We ran HSE06 on r²SCAN+rVV10 geometries on baddeleyite-type TiO2 with 6 Hf for Ti in 8 formula units (single quasirandom supercell with P1 symmetry at zero stress) (remark: not checked against measurements; the baddeleyite-type cell's phonons weren't tested) and found that its theoretical band gap is 4.46 eV.

When the gas-phase ion-pair formation e⁻ + nPrSH → nPr⁺ (rearranged) + SH⁻ + e⁻ (parent molecule: 1-propanethiol) is calculated with ωB97M-V//ωB97X-D3(BJ) (remark: not checked against measurements), the thermochemical threshold energy at 0 K is 7.98 eV.

When *AlH2Cl → *AlHCl + *H on the Al/Ni-terminated NiAl(110) facet is calculated with harmonic transition-state theory on rev-vdW-DF2 (remark: this method missed its lab check on barriers), the log10 of the backward rate constant in s⁻¹ (300 °C, per site at unit coverages) is 10.5 and the log10 of the reaction probability per collision from the gas (300 °C) is 0.0.

We ran scalar-relativistic CCSD(T) on an isolated pair of neutral Se and Ag atoms (lowest electronic state found, head-on collision, by centre-of-mass energy) (remark: not checked against measurements) and found that its distance of closest approach (at 1000 eV) is 0.647 Å and its distance of closest approach (at 3000 eV) is 0.4631 Å.

When a freestanding 1.08 nm thick membrane with (111) surface orientation, made of RhSi (P2_13, cubic) (16 atomic layers thick, inequivalent surfaces, Rh termination on top, cleaved 0.81 Å above the next Si plane, current in the [10-1] direction at 300 K) is calculated with PBEsol on rescaled r²SCAN geometries (remark: not checked against measurements), the ballistic conductance per width is 2.90 G₀/nm, the ballistic conductance per cross-sectional area is 0.208 ×10¹⁵ S/m², the ratio to the bulk's ballistic conductance per area is 2.07 and the ratio to the bulk's conductivity (at the same constant relaxation time) is 0.966.

When the gas-phase reaction SiH2(NEt2)2 + HF → SiHF(NEt2)2 + H2 is calculated with ωB97M(2)//PBE0-D3(BJ), the reaction enthalpy at 298 K is -148.7 kJ/mol.

We ran rev-vdW-DF2 on atomic carbon adsorbed on the aluminum-terminated (100) surface of RuAl (C areal density 1.4 nm⁻², minimum-energy site) and found that its height of C above the clean surface's top atoms is 0.84 Å, its distance from C to the nearest Al is 2.07 Å, its distance from C to the nearest Ru is 2.39 Å and its Bader charge of C is -2.39 e.

When YPd2Si2 (I4/mmm, tetragonal) is calculated with DFT-r2SCAN (remark: not checked against measurements), the Fermi surface area summed over both spins is 27.2 Å⁻², the mean Fermi velocity is 7.11 ×10⁵ m/s and the density of states at the Fermi level is 0.419 states/(eV atom).